With r²SCAN, we obtain for orthorhombic SrLa2Mg in Immm an average partial charge on strontium by Bader partitioning of 1.11 e, an average partial charge on lanthanum by Bader partitioning of -0.10 e and an average partial charge on magnesium by Bader partitioning of -0.91 e.
With r²SCAN, we obtain for tetragonal UAuSb2 in P4/nmm an average partial charge on uranium by Bader partitioning of 1.52 e, an average partial charge on gold by Bader partitioning of -0.59 e and an average partial charge on antimony by Bader partitioning of -0.47 e.
With r²SCAN+rVV10, we obtain for monoclinic Rb2SnS3 in C2/m an average partial charge on rubidium by Bader partitioning of 0.83 e, an average partial charge on tin by Bader partitioning of 1.55 e and an average partial charge on sulfur by Bader partitioning of -1.07 e.
Calculations on triclinic C12H13BF2O4 in P-1 with r²SCAN+rVV10 yield an average partial charge on carbon by Bader partitioning of 0.29 e, an average partial charge on hydrogen by Bader partitioning of 0.06 e, an average partial charge on boron by Bader partitioning of 2.48 e, an average partial charge on oxygen by Bader partitioning of -1.26 e and an average partial charge on fluorine by Bader partitioning of -0.86 e.
Calculations on tetragonal ScMg5 in P4/mmm with r²SCAN yield an average partial charge on scandium by Bader partitioning of 0.72 e and an average partial charge on magnesium by Bader partitioning of -0.14 e.
Calculations on monoclinic Y4Ni2GaGe4 in C2/m with r²SCAN yield an average partial charge on yttrium by Bader partitioning of 1.61 e, an average partial charge on nickel by Bader partitioning of -0.62 e, an average partial charge on gallium by Bader partitioning of -0.73 e and an average partial charge on germanium by Bader partitioning of -1.12 e.
With r²SCAN, we obtain for tetragonal KAuIn3 in I4mm an average partial charge on potassium by Bader partitioning of 0.76 e, an average partial charge on gold by Bader partitioning of -1.01 e and an average partial charge on indium by Bader partitioning of 0.08 e.
With r²SCAN, we obtain for FeIr5 in Cm an average partial charge on iron by Bader partitioning of 0.83 e and an average partial charge on iridium by Bader partitioning of -0.17 e.
Calculations on monoclinic Sc4NCl5 in C2/m with r²SCAN yield an average partial charge on scandium by Bader partitioning of 1.57 e, an average partial charge on nitrogen by Bader partitioning of -2.22 e and an average partial charge on chlorine by Bader partitioning of -0.81 e.
With r²SCAN, we obtain for MoO3 in P63/m an average partial charge on molybdenum by Bader partitioning of 2.78 e and an average partial charge on oxygen by Bader partitioning of -0.93 e.
Calculations on orthorhombic CdNiPt2O6 in Cmmm with r²SCAN+U yield an average partial charge on cadmium by Bader partitioning of 1.35 e, an average partial charge on nickel by Bader partitioning of 1.08 e, an average partial charge on platinum by Bader partitioning of 1.64 e and an average partial charge on oxygen by Bader partitioning of -0.95 e.
With r²SCAN+rVV10, we obtain for rhombohedral K3CePu3Se8 in R-3m an average partial charge on potassium by Bader partitioning of 0.81 e, an average partial charge on cerium by Bader partitioning of 1.84 e, an average partial charge on plutonium by Bader partitioning of 1.78 e and an average partial charge on selenium by Bader partitioning of -1.20 e.
With r²SCAN, we obtain for YIrP in P213 an average partial charge on yttrium by Bader partitioning of 1.78 e, an average partial charge on iridium by Bader partitioning of -1.14 e and an average partial charge on phosphorus by Bader partitioning of -0.63 e.
Calculations on hexagonal CaPtIn in P-62m with r²SCAN yield an average partial charge on calcium by Bader partitioning of 1.40 e, an average partial charge on platinum by Bader partitioning of -1.62 e and an average partial charge on indium by Bader partitioning of 0.22 e.
With r²SCAN, we obtain for monoclinic MgGa6Al5 in C2/m an average partial charge on magnesium by Bader partitioning of 1.56 e, an average partial charge on gallium by Bader partitioning of -0.51 e and an average partial charge on aluminum by Bader partitioning of 0.31 e.
With r²SCAN, we obtain for Fe4CoRhSi2 in P-4m2 an average partial charge on iron by Bader partitioning of 0.21 e, an average partial charge on cobalt by Bader partitioning of -0.30 e, an average partial charge on rhodium by Bader partitioning of -0.95 e and an average partial charge on silicon by Bader partitioning of 0.20 e.
With r²SCAN, we obtain for cubic Pd7As in Fm-3m an average partial charge on palladium by Bader partitioning of -0.03 e and an average partial charge on arsenic by Bader partitioning of 0.23 e.
Calculations on orthorhombic UNiGe in Pnma with r²SCAN yield an average partial charge on uranium by Bader partitioning of 1.38 e, an average partial charge on nickel by Bader partitioning of -0.57 e and an average partial charge on germanium by Bader partitioning of -0.82 e.
With r²SCAN, we obtain for UCuSb2 in P21/m an average partial charge on uranium by Bader partitioning of 1.48 e, an average partial charge on copper by Bader partitioning of -0.13 e and an average partial charge on antimony by Bader partitioning of -0.68 e.
Calculations on tetragonal Ta4NbGeB2 in I4/mcm with r²SCAN yield an average partial charge on tantalum by Bader partitioning of 0.94 e, an average partial charge on niobium by Bader partitioning of 0.63 e, an average partial charge on germanium by Bader partitioning of -1.52 e and an average partial charge on boron by Bader partitioning of -1.44 e.
Calculations on NiCoS4 in P21/c with r²SCAN yield an average partial charge on nickel by Bader partitioning of 0.78 e, an average partial charge on cobalt by Bader partitioning of 0.75 e and an average partial charge on sulfur by Bader partitioning of -0.38 e.
Calculations on rhombohedral BaPdAgIn in R3m with r²SCAN yield an average partial charge on barium by Bader partitioning of 1.27 e, an average partial charge on palladium by Bader partitioning of -0.87 e, an average partial charge on silver by Bader partitioning of -0.52 e and an average partial charge on indium by Bader partitioning of 0.12 e.
With r²SCAN, we obtain for cubic Sr2ZnRhO6 in Fm-3m an average partial charge on strontium by Bader partitioning of 1.65 e, an average partial charge on zinc by Bader partitioning of 1.45 e, an average partial charge on rhodium by Bader partitioning of 1.99 e and an average partial charge on oxygen by Bader partitioning of -1.12 e.
With r²SCAN, we obtain for cubic PdPtAuIn in F-43m an average partial charge on palladium by Bader partitioning of -0.17 e, an average partial charge on platinum by Bader partitioning of -0.56 e, an average partial charge on gold by Bader partitioning of -0.21 e and an average partial charge on indium by Bader partitioning of 0.94 e.